Within r2SCAN+rVV10, a (105)-oriented orthorhombic Pr3SiS2 surface (Immm) is found to have a work function Φ of 2.89 eV.

The (40-1) face of vanadium dioxide(B) (C2/m) was studied in r2SCAN+U+rVV10, where its work function Φ equals 5.21 eV. When VO2 (P21/c) is measured, the work function is 4.81 eV.

Within r2SCAN meta-GGA, a (101)-oriented tetragonal LuPt2Si2 surface (I4/mmm) is found to have a work function Φ of 3.73 eV.

a (10-17)-oriented rhombohedral PdCu6 surface (R-3m) was studied in r2SCAN meta-GGA, where its work function Φ equals 4.73 eV.

Within r2SCAN+rVV10, the (110) face of cubic barium bismuthate (BaBiO3) (Pm-3m) is found to have a work function Φ of 4.64 eV.

Within r2SCAN+rVV10, a (101)-oriented monoclinic Ti2V2C3 surface (C2/m) is found to have a work function Φ of 4.14 eV.

Within DFT (PBEsol), a (210)-oriented tetragonal Zr3Si surface (P4_2/n) is found to have a work function Φ of 3.71 eV.

a (11-21)-oriented hexagonal BaPd3Ga2 surface (P6/mmm) was studied in r2SCAN meta-GGA, where its work function Φ equals 3.45 eV.

a (130)-oriented orthorhombic Ti3PtC surface (Cmcm) was studied in r2SCAN meta-GGA, where its work function Φ equals 4.20 eV.

The (110) surface of Zr4RuTe4 (I4/m) was studied in r2SCAN meta-GGA, where its work function Φ equals 3.42 eV.

Within r2SCAN+rVV10, a (110)-oriented cubic Li2CdSb surface (Fm-3m) is found to have a work function Φ of 3.77 eV.

Within r2SCAN meta-GGA, a (201)-oriented orthorhombic TbNi4Si surface (Cmmm) (without spin polarization) is found to have a work function Φ of 4.21 eV.

The (015) surface of Sr2Rh3As3 (Immm) was studied in r2SCAN meta-GGA, where its work function Φ equals 3.79 eV.

The (113) surface of ThCr2Si2C (P4/mmm) (no spin) was studied in DFT-LDA, where its work function Φ equals 4.27 eV.

a (001)-oriented triclinic Ni7PdSi8 surface (P-1) (without spin polarization) was studied in r2SCAN meta-GGA, where its work function Φ equals 4.79 eV.

The (130) surface of Zr3SnN (Cmcm) was studied in r2SCAN meta-GGA, where its work function Φ equals 3.83 eV.